HgGa4P4Se (space group R3m, No. 160), C substitutional on P (CP), site 3a at 0 0 0.84, in the growth that favours it most by r2SCAN with HSE06 band edges → formation energy for E_F in the middle of the band gap 2.28 eV
InAl2P3 (space group Cc, No. 9), Mg substitutional on In (MgIn), in the growth that favours it most by r2SCAN with HSE06 band edges → formation energy for E_F in the middle of the band gap 0.49 eV